formula	symmetry	system	method	remark	result
gas-phase electron-impact dissociative ionization IrO4 + e⁻ → O⁺ + IrO3 + 2e⁻	-	-	PBE0-D3(BJ)//ωB97X-D3(BJ)	not checked against measurements; the double hybrid and the other functionals disagree	thermodynamic energy threshold E_thr at 0 K 16.17 eV
a-SiO2 with a surface OH coverage of 4.1 per nm²	-	tetrakis(dimethylamido)hafnium adsorbed on a full inhibitor layer of benzotriazole (bound by benzotriazole + OH* → C6H4N3* + H2O; 2.1 per nm²), supercell area 1.45 nm², p_gas = 10 Pa	transition-state theory on r2SCAN+rVV10	not checked against measurements; one patch of a glass that a learned potential made; the slab has a lower form; with estimated vibrations	log10 of the equilibrium site occupancy (fraction of sites) by the intact molecule at 250 °C, neglecting reactions -7.8
bare Mo(110)	-	surface Mo atom (bonded to 10 Mo, and to N of the adsorbate; 0.2 Å above the adsorbate-free surface's top heavy atom; one of 3 alike) beside intact adsorbed ZrCp(NMe2)3, coverage 0.89 per nm²	r2SCAN ΔSCF on r2SCAN+rVV10 geometries	its lab check passed, but had no case like this	Mo 3d5/2 core-electron binding energy (CEBE) from EF on a scale anchored to one measured line 227.85 eV; Mo 3d5/2 relative binding energy (substrate line set to zero) -0.05 eV; Mo 3d5/2 BE shift from the substrate line (initial-state part only) 0.06 eV; core-hole screening contribution to the Mo 3d5/2 BE shift relative to the substrate signal -0.11 eV
one Ru atom on suspended single-layer 1T-TiS2 with a closest-spaced pair of V_S, one per face	-	-	rev-vdW-DF2 on r2SCAN+rVV10 geometries	not checked against measurements; the empty opening is metastable	ΔE‡ for passage through the sheet, relative to the landing site 0.75 eV
gas-phase electron-impact dissociative ionization NiCl2(AsH3) + e⁻ → Cl⁺ + NiCl(AsH3) + 2e⁻	-	-	ωB97M-V//ωB97X-D3(BJ)	not checked against measurements; the double hybrid and the other functionals disagree	thermodynamic energy threshold E_thr at 0 K 15.95 eV
unsupported 8-cation-layer HfO2 (110) slab cleaved from the monoclinic P21/c phase	-	double-sided H2O adsorption, 5 per side per 38 Å² cell	r2SCAN+rVV10	not checked against measurements	average metal–OH bond length of surface μ_3-OH 2.23 Å; average Bader charge of surface OH bonded to 3 cations -0.69 e; mean net charge (Bader) on surface H2O with no bonded cation neighbours 0.00 e; average metal–H2O bond length of surface μ_1-H2O 2.24 Å; avg. H2O Bader charge (at the surface, bound to 1 cation) -0.02 e
zinc blende indium phosphide	-	sodium on the indium site (Na_{In})	DD-RSH-CAM	-	charge-state transition level (-1/-2) referenced to the VBM 0.62 eV; charge-state transition level (-1/-2) under the CBM 0.83 eV
one Cr atom on free-standing monolayer 1H-TaS2 with two S vacancies, one in each face and as close as they can be	-	at the transition state for passing through	rev-vdW-DF2	-	energy penalty for distorting the sheet 1.78 eV
surface reaction CH3N(C)CH2CH2NCH_ads → CH3N(C)CH2CH2N_ads + CH_ads at the Al/Ni-terminated (110) surface of NiAl	-	-	harmonic transition-state theory on RPBE//rev-vdW-DF2	-	decadic logarithm of the forward rate coefficient in s⁻¹ at 200 °C 2.5; decadic logarithm of the forward rate coefficient in s⁻¹ at 300 °C 4.4; decadic logarithm of the forward rate coefficient in s⁻¹ at 400 °C 5.7; log10 of the backward rate constant in site⁻¹ s⁻¹ at 300 °C and unit coverages 1.8
interstitial Cl in amorphous In-Zn oxide (In:Zn = 2:1)	-	at a site where it rests at charge -1 as a chloride ion, with Cl bonded to Zn at 2.43 Å, In at 2.55 Å, Fermi level at the conduction band minimum, against ½Cl2	DD-PBE0	a learned potential made the glass; not checked against measurements; one site in one model	formation energy in charge state -1 -0.60 eV
Si–Ge bond cleavage in Si(GeH3)3-GeH3 (a cluster model of SiGe) by HF in aqueous solution	-	explicit solvation by 3 further H2O, 1 mol dm⁻³ etchant, by an associative mechanism	r2SCAN-D4/SMD//B3LYP-D4	this method missed its lab check; no saddle was found, so a constrained structure stands in for it	ΔG_TS2 relative to the free reactants (Si-Ge breaking, T = 25 °C) 125.3 kJ mol⁻¹
wurtzite GaN	P63mc	interstitial W, charge +4, atom: N with 1 W at 1.78 Å and 3 Ga at 2.02 to 2.18 Å, 1.8 Å from the defect	HSE06 ΔSCF on r2SCAN geometries	such values missed their lab check	change in nitrogen 1s binding energy from its perfect-crystal value 2.80 eV
Hf(NH2)Cl2* → Hf(NH2)Cl* + Cl* on Hf/N-terminated HfN(100)	-	-	r2SCAN+rVV10//rev-vdW-DF2	the same calculation in rev-vdW-DF2 missed its lab check	transition-state energy relative to the adsorbed reactant 0.37 eV
gaseous SiMe(NEt2)	-	name: (diethylamido)(methyl)silicon	ωB97M-V//ωB97X-D3(BJ)	not checked against measurements	vertical ionization potential 7.90 eV; adiabatic ionization potential 7.43 eV
amorphous 1:3:6 indium-gallium-zinc oxide	-	Ga atom (bonded to 4 O; 3.70 Å from the defect) at an O vacancy holding two H (charge 0; as two H on metals; the missing O was bonded to 1 Ga and 3 Zn; nearest metals Ga at 1.9 Å, Zn at 2.0 Å, Zn at 2.0 Å, Zn at 2.3 Å and Ga at 3.4 Å)	HSE06 on r2SCAN geometries	such values missed their lab check; a learned potential made the glass	⁷¹Ga quadrupole coupling C_Q (eQV_zz/h) -16.1 MHz
otherwise clean Si(001)-(2×1) surface	-	reaction CH(CH3)2* → H* + C3H6(g) (β-hydride elimination; the group's β H atom goes to a surface Si atom that is two bonds from its site) at the two atoms of one dimer (Si-CH(CH3)2 and Si-H), 2.36 nm² supercell	r2SCAN+rVV10	a state with two lone dangling bonds may have a lower, spin-polarized form	d(H-Si) of the new bond, product 1.49 Å
β-Si3N4 (0001) facet functionalized with NH2 at 6.0/nm² and NH at 6.0/nm²	-	C atom (in C4H12HfN2; bonded to 3 H and N; one of 4 alike) of the adsorbed product of the step N-H* + N-Hf(NMe2)3* → (N)2Hf(NMe2)2* + HNMe2 (earlier: Hf(NMe2)4 binds at N-H and loses NMe2 as HNMe2), adsorbate coverage of 0.67 per nm²	PBEsol ΔSCF on r2SCAN+rVV10 geometries	its lab check passed, but had no case like this; the product may have lower forms	C 1s core-electron binding energy (CEBE) from the adsorbate-free substrate's vacuum level on a scale anchored to one measured line 289.73 eV
amorphous 1:2:1 indium-gallium-zinc oxide	-	Zn atom (bonded to 5 O at 1.96 to 2.19 Å), quenched, defect-free, sample ID 2	HSE06 on r2SCAN geometries	such values missed their lab check; a learned potential made the glass	⁶⁷Zn C_Q -23.9 MHz
tetragonal (P42/nmc) Hf0.5Zr0.5O2 with Mn on 9.38% of the cation sites and compensating vacancies on 4.69% of the O sites	-	stress-free, one quasi-random Zr15Hf14Mn3O61 cell	r2SCAN	not checked against measurements; the tetragonal cell is distorted, and is tetragonal only on average	computed bandgap energy (counting any defect levels) 2.31 eV
the aqueous cleavage of the Si-O bond of Si(CH3)(OH)2-OSiH3 (a cluster model of a low-k organosilicate) by H2SO4	-	3 further explicit waters, etchant at 1 mol/L, its parts already together, associative path	ωB97M-V/C-PCM//B3LYP-D4	this method missed its lab check	ΔG(separated reactants → reactant complex) at 25 °C 6.8 kJ mol⁻¹; activation free energy ΔG‡ from the isolated reactants to TS1 at 25 °C (H transfer with formation of the Si-O bond) 51.5 kJ mol⁻¹; relative Gibbs energy of the intermediate adduct (25 °C, separated reactants taken as zero) 54.2 kJ mol⁻¹; ΔG_TS2 (Si-O breaking + H transfer, T = 25 °C, relative to the free reactants) 70.6 kJ mol⁻¹; ΔG of the product complex vs. separated reactants (25 °C) 27.2 kJ mol⁻¹
a-InZnO (In:Zn = 1:3)	-	Zn atom (neighbours O at 1.91, 2.00, 2.07 and 2.41 Å; H at 1.65 Å; nearest metal Zn at 2.86 Å; 1.65 Å from the defect) at an O vacancy holding one H (charge -1; as H on metal; the missing O was bonded to 4 Zn; nearest metals Zn at 1.3 Å, Zn at 1.7 Å, Zn at 1.7 Å, Zn at 2.8 Å and In at 3.3 Å)	HSE06 ΔSCF on r2SCAN geometries	not checked against measurements; a learned potential made the glass; it may ionize in a larger cell; metals trap two of the electrons, and in HSE06 such forms are almost never as stable as charge +1; includes a lasting rearrangement of the glass; without the cell's charged background, about 0.2 eV higher per unit of positive charge	zinc 2p core-level binding energy minus its mean value in the film without defects -0.30 eV
amorphous InGaZnO4 with an amorphous SiO2 overlayer	-	O vacancy with added H (charge +1; 0.4 Å into the amorphous SiO2 from the interface; nearest its centre are H at 0.0 Å, Si at 1.5 Å and Zn at 1.9 Å) in a stack	PBEsol on HSE06 geometries	atoms' shifts narrowly missed their lab check; one small model of the interface	defect-induced initial-state Si 2p CLS of a single atom at 1.5 Å from the centre of the defect 0.50 eV; defect-induced initial-state Zn 2p CLS of a single atom at 1.9 Å from the centre of the defect 0.77 eV; defect-induced O 1s XPS binding energy shift in the initial-state approximation, averaged over 2 atoms located 2.5 Å from the center of the defect 0.59 eV; defect-induced initial-state O 1s CLS of a single atom at 2.6 Å from the centre of the defect 0.42 eV; defect-induced initial-state O 1s CLS of a single atom at 2.7 Å from the centre of the defect 0.39 eV; change in O 1s binding energy on introducing the defect (initial-state model, 2-atom average for the lower-valued of 2 kinds of site 2.8 Å from the defect centre) 0.45 eV
low-density amorphous InGaZnO4 (5.24 g/cm³)	-	O atom (of a hydroxyl; neighbours Ga at 1.88 Å (which has 4 O), In at 2.15 Å (5 O); H at 0.993 Å; 0.99 Å from the defect) at an O vacancy holding two H (charge +2; as one H on metal and a hydroxyl; the missing O was bonded to 2 In and 2 Zn; nearest metals Zn at 1.9 Å, Zn at 2.0 Å, In at 2.3 Å, In at 2.7 Å and Ga at 3.5 Å)	HSE06 ΔSCF on r2SCAN geometries	a learned potential made the glass; without the cell's charged background, about 0.2 eV higher per unit of positive charge	oxygen 1s core-level binding energy minus its mean value in the film without defects 1.12 eV
HfZrO4	Pc	Cu on Hf's site, polar orthorhombic phase, Hf and Zr in alternate (001) planes, charge -1, spin 1, about C1 symmetry, nucleus: O with 1 Cu at 2.01 Å, 1 Hf at 2.04 Å and 1 Zr at 2.16 Å, 2.01 Å from the atom with the most spin, mean of 2 alike	HSE06	-	oxygen-17 hyperfine interaction tensor eigenvalue closest to zero -13.7 MHz; oxygen-17 hyperfine interaction tensor eigenvalue with the middle absolute value -15.4 MHz; ¹⁷O HFC principal value Aii (greatest in magnitude) -54.5 MHz; core correction A1c to the ¹⁷O Fermi-contact hyperfine coupling 11.3 MHz